First-principles data

HSE06 on r2SCAN+rVV10 geometries predicts that Be-doped m-Hf0.5Zr0.5O2 (P21/c), 3.12 cat% Be, with 1.56% compensating O vacancies (εxx = εyy = 0% referred to the polar phase's (001) plane, this phase's own lowest-energy orientation, one SQS realization, Zr16Hf15BeO63) (remark: not checked against measurements) has a highest filled level relative to the polar Pca21 film's (aligned at the anions) of 0.01 eV and a lowest empty level relative to the polar Pca21 film's (aligned at the anions) of -0.19 eV.

HSE06 on r2SCAN+rVV10 geometries gives polar orthorhombic (Pca21) ZrO2 with Sr on 6.25% of the cation sites and compensating vacancies on 3.12% of the O sites (clamped to the polar phase's (111) plane at 0% biaxial strain, in its own lowest orientation, one quasi-random Zr30Sr2O62 cell) (remark: not checked against measurements) a highest filled level relative to the polar Pca21 film's (aligned at the anions) of 0.00 eV and a lowest empty level relative to the polar Pca21 film's (aligned at the anions) of 0.00 eV.